a-InZnO (In:Zn = 5:1), H atom (of a hydroxyl; nearest O at 1.026 and 1.53 Å; its O has Zn at 1.98 Å (which has 4 O), Zn at 2.12 Å (5 O), In at 2.21 Å (6 O)) at interstitial H (charge +1; as a hydroxyl; nearest metals Zn at 2.5 Å, Zn at 2.5 Å, In at 2.7 Å, In at 2.7 Å and In at 2.8 Å); DFT-r2SCAN (remark: such values missed their lab check, which had only other elements; a learned potential made the glass); ²H C_Q 0.139 MHz; electric-field-gradient (EFG) asymmetry η 0.05
a free-standing (001) film of 6 cation layers cut from polar orthorhombic (Pca21) HfO2, polar axis c, with 2 H2O taken up on each face per 26 Å² cell, faces named by its polarization as cut; r2SCAN on r2SCAN+rVV10 geometries (remark: not checked against measurements; the film left that phase as it relaxed, and what it became depends on the search); surface excess energy per unit area relative to the parent crystal and gaseous H₂O at 0 K, averaged over both sides -0.200 J/m²; relative energy ΔE taking the bulk m-phase (P21/c) and isolated H₂O at 0 K as zero 7.2 meV per cation
alpha-quartz germania in P3₁21, #152, F_{O}-Hᵢ, charge +1, spin 1/2, about C1 symmetry, nucleus: O with 2 Ge at 1.77 to 1.78 Å, 2.42 Å from the atom with the most spin; r2SCAN on HSE06 geometries (remark: this charge is never the stable one); spin-up minus spin-down electron count in the atom's Voronoi cell 0.114 electrons
N-decorated Σ17 (410)[001] symmetric tilt GB in face-centred cubic Cu, interstitial, 1.26 solute atoms per nm²; PBEsol + Landauer transport (remark: the same calculation in r2SCAN missed its lab check on pure metals' clean boundaries; may not be converged); excess specific resistance relative to the clean boundary 0.181 fΩ m²; resistance–area product (RA) 0.309 fΩ m²; average probability of electron reflection 26.0 %; specific Landauer conductance (per unit area) 0.8425 ×10¹⁵ S/m²
silicon-I, S_{Si}-Te_{Si}, charge +1, spin 1/2, about Cs symmetry, nucleus: Si with 1 S at 2.31 Å and 3 Si at 2.33 to 2.35 Å, with the most spin, mean of 2 alike; DD-PBE0 on HSE06 geometries (remark: probably depends on the cell's size; sensitive to the k-mesh); spin-up minus spin-down electron count in the atom's Voronoi cell 0.081 electrons
amorphous SiO_x network with stoichiometry x = 1.5 (represented by Si₄₄O₆₆), one N2 molecule; r2SCAN on r2SCAN+rVV10 geometries (remark: not checked against measurements; the glass is a bond-switching model; in some cells a lower site may be missing); binding energy at the deepest site in the host (free gas as zero, negative if bound, median across 5 cells) -0.06 eV
amorphous In-Ga-Zn-O (In:Ga:Zn = 1:3:2), Zn atom (bonded to 5 O; 3.56 Å from the defect) at interstitial H (charge -1; as H on metal; nearest metals Zn at 1.7 Å, Zn at 1.7 Å, Ga at 2.6 Å, Ga at 3.0 Å and Zn at 3.6 Å); HSE06 on r2SCAN geometries (remark: such values missed their lab check; a learned potential made the glass; usually not the lowest form at this charge); QCC C_Q for Zn-67 -20.0 MHz
amorphous In-Ga-Zn-O (In:Ga:Zn = 2:1:3), Zn atom (bonded to 5 O; 2.61 Å from the defect) at an O vacancy holding two H (charge +2; as one H on metal and a hydroxyl; the missing O was bonded to 3 In and 1 Zn; nearest metals In at 2.0 Å, Zn at 2.3 Å, In at 2.4 Å, In at 2.8 Å and Zn at 2.8 Å); LAK on r2SCAN geometries (remark: such values missed their lab check; a learned potential made the glass); QCC C_Q for Zn-67 13.7 MHz
β-Ga2O3 in C2/m, Be on Ga's site next to a vacancy of O, on the Ga site with 4 O neighbours at a mean 1.84 Å and the O site with 3 Ga neighbours at a mean 1.91 Å, net spin 1 μB at charge 0 and 0 μB at charge -1, in a metastable form at charge -1; HISS (remark: one charge is never the lowest (negative U); such values missed their lab check); Franck–Condon energy EFC in final charge state 0, from the ground-state geometry of initial charge state -1 2.17 eV; SHR in charge state 0, from the geometry of charge state -1 77; ħΩ (charge 0, 0/-1 configuration coordinate) 26 meV; ħΩ (charge -1, 0/-1 configuration coordinate) 24 meV
amorphous In-Ga-Zn oxide (In:Ga:Zn = 4:2:3), O atom (neighbours Ga at 1.83 Å (which has 4 O), Zn at 2.00 Å (4 O), In at 2.11 Å (5 O); 2.72 Å from the defect) at an O vacancy (charge 0; the missing O was bonded to 2 In and 2 Zn; nearest metals Zn at 1.8 Å, In at 1.9 Å, Zn at 2.1 Å, In at 2.4 Å and Ga at 3.4 Å), 1 eV broadening, energy scale calibrated to ZnO's measured peak; r2SCAN with a full core hole (remark: such values missed their lab check; a learned potential made the glass); rising-edge energy at 0.25 Mb in the O K-edge absorption spectrum 531.09 eV; spectral centroid Ec of the oxygen K-edge absorption in the range 528 to 548 eV 538.88 eV; E_peak (O K-edge XAS, peak 1 of 5) 534.3 eV; O K-edge absorption peak energy (2nd of 5 peaks) 538.0 eV; O K-edge absorption peak energy (3rd of 5 peaks) 539.8 eV; O K-edge XANES peak energy (peak 4 of 5) 542.5 eV
rhombohedral perovskite LAO, point defect Ce_{Al}; r2SCAN with HSE06 band edges (remark: not checked against measurements); ZPL position for hole capture by a center of charge 0 4.32 eV; dFC (hole capture, initial charge state 0) 0.84 eV; average phonon energy for hole capture in charge state 0 87 meV; Huang–Rhys factor S (lower bound, hole capture, q = 0) 9.7; classical nonradiative hole-trapping barrier (defect charge 0 before capture) 3.58 eV; emission bandwidth at 300 K for hole capture by a center of charge 0 0.66 eV
monoclinic ZrO2 in P21/c, Hf on Zr's site next to interstitial F, charge -1, atom: Hf with 7 O at 2.05 to 2.26 Å, part of the defect; r2SCAN ΔSCF (remark: such values missed their lab check, which had only other elements; the frozen core may make Hf's shifts 10 to 20% too large); ΔEB(Hf 4f) relative to Hf_Zr (q = 0) -0.18 eV; initial-state term of ΔEB(Hf 4f) (reference: Hf on the Zr site, defect charge 0) -0.17 eV; final-state contribution to the Hf 4f core-level shift relative to Hf on the Zr site in charge state 0 -0.01 eV
reaction of the OH⁻ anion with Sn(OH)–OSnOH (model compound for SnO) that cleaves the Sn–O linkage in water, 3 further explicit waters, etchant at 1 mol/L, hydrolysis; PBE0-D3(BJ)/SMD//B3LYP-D4 (remark: this method missed its lab check; rough, as its top isn't a saddle; the metal has fewer neighbors than in many solids, so may react far more easily than its film; the metal may hold too few waters; ωB97M-V's barriers on metals are below measured ones; forms with a further bridge, which can be much lower, were left out); overall free-energy barrier ΔG‡ (25 °C, largest climb from the reactants or any earlier minimum) 29.6 kJ mol⁻¹; per-bond log10 TST rate (rate in s⁻¹) for 1 M etchant at T = 25 °C 7.6
Os in P63/mmc, free-standing 0.65 nm thick (0001) film, 3 atomic layers, with 7.7 H atoms/nm² adsorbed in an ordered layer on the top face; DFT-r2SCAN (remark: this method missed its lab check on elements' work functions); average work function of the top and bottom surfaces 5.20 eV
β-Si3N4(0001) with 6.0 OH and 6.0 NH per nm², band of the rock of CH3 bonded to Si (the highest in wavenumber of 3 such; 3 modes per cell) at the reacting site after the step O-H* + SiMe3(NMe2) → O-SiMe3* + HNMe2, 1.5 nm² cell; DFT-PBEsol (remark: not checked against measurements; the product may have lower forms; rough, from few k-points); IR band intensity per simulation cell (sum over both field directions parallel to the surface) 320 km/mol
tetragonal (P42/nmc) ZrO2 with Al on 12.5% of the cation sites and compensating vacancies on 3.12% of the O sites, clamped to the polar phase's (001) plane at -2% biaxial strain, in its own lowest orientation, one quasi-random Zr28Al4O62 cell; r2SCAN+rVV10 (remark: not checked against measurements; the tetragonal cell is distorted, and is tetragonal only on average); pseudocubic short-axis length 4.915 angstrom; intermediate axis length of the pseudocubic unit cell 5.116 angstrom; pseudocubic long-axis length 5.171 angstrom